{"formula": "Mg2CdZnTe4", "sg": "Pmm2", "xc": "r2SCAN+D3(BJ)-ATM", "effective mass of electrons [mₑ]": 0.16}
{"formula": "MgCd4ZnS6", "sg": "P3m1", "xc": "DFT (PBEsol)", "effective mass of electrons [mₑ]": 0.15}
{"formula": "SrAg2Se2", "sg": "P-3m1", "xc": "hybrid DFT (HSE06)", "effective mass of electrons [mₑ]": 0.14}
{"formula": "RbKPdBrCl3", "sg": "Pm", "xc": "vdW-DF2", "effective mass of electrons [mₑ]": 0.94}
{"formula": "As5P3", "sg": "P1", "xc": "vdW-DF2", "effective mass of electrons [mₑ]": 0.25}
{"formula": "Cu2TeI2Br4", "sg": "P-1", "xc": "HSE06+D3(BJ)", "effective mass of electrons [mₑ]": 1.27}
{"formula": "K4AgCl5", "sg": "R-3m", "xc": "DFT (PBEsol)", "effective mass of electrons [mₑ]": 0.60}
{"formula": "MgZnCuInS4", "sg": "I-4", "xc": "DFT (LDA)", "effective mass of electrons [mₑ]": 0.15}
{"formula": "Mg3ZnSTe3", "sg": "R3m", "xc": "r2SCAN+D4", "effective mass of electrons [mₑ]": 0.19}
{"formula": "Sr3Ca3As4P2", "sg": "P-62m", "xc": "HISS+SOC", "effective mass of electrons [mₑ]": 0.22}
{"formula": "Cu2MnSiS3Te", "sg": "Cm", "xc": "HISS", "remark": "not the ground state; doubtful", "effective mass of electrons [mₑ]": 0.29}
{"formula": "Y2PdZnO6", "sg": "R-3", "xc": "PBEsol+SOC", "effective mass of electrons [mₑ]": 2.61}